Computed values

With PBEsol, we obtain for Rb2Pt3S4 in Fmmm a computed band gap of 1.3 eV. Calculations on Cr2V in I4/mmm with PBEsol yield a computed band gap of 0.0 eV.